According to GGA-PBEsol, FeCoPt in P63/mmc (6 GPa) has a mean atomic volume of 12.2 A^3/atom.

At the GGA-PBEsol level, Cs3ScF6 in Fm-3m shows a mean atomic volume of 21.9 A^3/atom.